When the Ta-Mo-Ir compound TaMoIr6 (space group P4/mmm, #123) is calculated with r2SCAN, the ρλ product along the least favorable axis is 11.4 ×10⁻¹⁶ Ω m².
We ran HSE06 on dipotassium barium hexanitrocuprate(II) (space group Fmmm, #69) and found that its maximum magnitude of the atomic-sphere moment μ(Cu) is 0.67 μB.
When Li8P2S (space group Immm, #71) is calculated with r²SCAN shifted to the HSE06 gap, the long-wavelength refractive index is 2.40, the electronic dielectric constant is 5.77, the refractive index n (λ = 589 nm) is 2.57, the static electronic birefringence is 0.058, the refractive-index anisotropy at 589 nm is 0.086 and the direct absorption edge (α = 1 μm⁻¹) is 2.85 eV.
We ran r²SCAN+rVV10 on the mercury gallium bromide Hg2Ga2Br7 (space group Cm, #8) and found that its average Bader volume per Hg atom is 31.2 Å^3, its average Bader volume per Ga atom is 12.6 Å^3 and its average Bader volume per Br atom is 36.9 Å^3.
We ran r2SCAN on the Sr-Ga compound Sr3Ga5 (space group Cmcm, #63) and found that its density of states at the Fermi level is 0.27 per eV per atom.
When the strontium iridium nitride SrIrN (space group P42/mmc, #131) is calculated with r2SCAN, the Ir 5d electron count per atom (filled states) is 7.7, the occupied Ir 5d band centre relative to EF is -2.51 eV, the N 2p electron count per atom (filled states) is 4.2 and the occupied N 2p band centre relative to EF is -4.86 eV.
When the mercury bismuth arsenide HgBiAs (space group Cmcm, #63) is calculated with r²SCAN+rVV10, the As 4s electron count per atom (filled states) is 1.8, the occupied As 4s band centre relative to EF is -10.71 eV, the As 4p electron count per atom (filled states) is 3.7 and the occupied As 4p band centre relative to EF is -2.98 eV.
When ErMg2 (space group P63/mmc) is calculated with r2SCAN, the K0 is 46 GPa.